First-principles data

| formula | space group | functional | formation energy [eV/atom] |
|---|---|---|---|
| V6Ge2B | P-62m, No. 189 | DFT-r2SCAN | -0.47 |